Calculations on the (100) Fe1 Ge1 Y1 surface [#139] (thickness t = 6.0 Å) with PBEsol yield an average nearest-neighbor distance ⟨d_NN⟩ of 2.532 angstrom, a film thickness measured between the outermost atomic centers of 4.233 angstrom and a minimum atomic pair distance r_min of 2.316 angstrom.
Calculations on ordered In0.6Al0.4As [#12] with PBEsol yield an average DOS within approximately ±0.4 eV of the Fermi level of 0.456 states/eV per atom.